Computed values

At the r²SCAN+rVV10 level, the reaction Hf-O + NH3 → Hf-NH2 + H-O of one molecule with one Hf-O bond in Hf2Si2O5N2 (amorphous) (at one 1.89 Å bond picked as typical, with the attacked Hf bonded to 3 O and 2 N, and the leaving O to 1 Si and 1 Hf at an angle of 157° to the bond, in the product) (remark: a learned potential made the glass; the attacked bond doesn't fully break) shows a net Bader charge of the hafnium atom under attack of 2.53 e, a Bader charge of the leaving oxygen of -1.48 e, a Bader charge on the N atom of the molecule of -1.38 e and a Bader charge on the transferred H atom of 0.69 e.